Simulation summary

YCo3 (R-3m) (uniaxial strain ∥ [0001]: +1.6%) was studied in MACE-MPA-0 (machine-learned potential), where its energy relative to the unstrained structure equals 1.757 meV atom⁻¹ and its stress along the uniaxial loading direction (positive for tension) equals 2.418 GPa.